Simulation summary

crystal & case & functional & remark & result \\
\hline
(101) face of α-cristobalite (SiO2) bearing 4.9 single silanols (≡Si–OH) per square nanometre & reaction O-ZrI3* + NH3 → O-ZrI2(NH2)* + HI (co-reactant's ligand exchange; following O-H* + ZrI4 → O-ZrI3* + HI; the grafted Zr is bonded to one O and one OH of the surface), 1.63 nm² cell & RPBE//r2SCAN+rVV10 & r2SCAN+rVV10 missed its lab check on barriers & activation energy from the adsorbed state 1.79 eV; relative energy of the TS (separated reactants = 0) 1.10 eV; reverse activation barrier E_a,r with respect to the adsorbed products 0.52 eV; largest energy rise from any state to any later state along the reaction coordinate, including product desorption 1.79 eV \\
Ge(111) surface with each topmost Ge atom bonded to one H atom & etch step (*Ge)SiH2Cl + H2O(g) → *GeH + SiH2Cl(OH)(g) (H2O breaking the last Si-Ge back bond), 1.25 nm² cell & RPBE//r2SCAN+rVV10 & r2SCAN+rVV10 missed its lab check on barriers & activation energy from the adsorbed state 1.17 eV; relative TS energy (separated reactants = 0) 1.20 eV; reverse activation barrier with respect to the adsorbed final state 1.68 eV; overall activation barrier including desorption (largest uphill energy difference from any state to a later one) 1.20 eV \\
hydroxylated monoclinic HfO2(-111) surface with terminal and bridging OH densities of 2.3 and 2.3 nm⁻², respectively & reaction O-Ta(NMe2)4* + H2O → O-Ta(NMe2)3(OH)* + HNMe2 (co-reactant's ligand exchange; following O-H* + Ta(NMe2)5 → O-Ta(NMe2)4* + HNMe2; the grafted Ta is bonded to one O and one OH of the surface), 1.31 nm² cell & HSE06-D3(BJ)//r2SCAN+rVV10 & r2SCAN+rVV10 missed its lab check on barriers; a barrierless path may exist; the barrier may be largely the molecule's release from another site & activation energy from the adsorbed state 1.26 eV; saddle-point energy relative to the separated reactants 0.30 eV; E_b,rev referenced to the adsorbed products 0.60 eV \\
H-terminated Si(100)-(2×1) with one H per dimer atom & reaction Si-H* + AlMe2Cl → Si-Me* + AlHMeCl (ligand's swap with surface hydrogen), 1.18 nm² cell & HSE06-D3(BJ)//r2SCAN+rVV10 with a ωB97M-V cluster correction & not checked against measurements & activation energy from the adsorbed state 1.20 eV; relative energy of the TS (separated reactants = 0) 0.56 eV; reverse activation barrier E_a,r with respect to the adsorbed products 1.11 eV; largest energy rise from any state to any later state along the reaction coordinate, including product desorption 1.20 eV \\